Calculated properties

CoF2 [Fm-3m], (111) surface, ending in F over Co by r²SCAN+U → surface energy 0.51 J/m2
orthorhombic Sr₃As₄ [Fdd2], pair of As_Sr and Sr_As antisite defects, charge: 0 by r²SCAN+rVV10 (remark: ends as another defect, in which an exchanged atom lies far from the site that it was given) → energy to exchange two nearby atoms 2.95 eV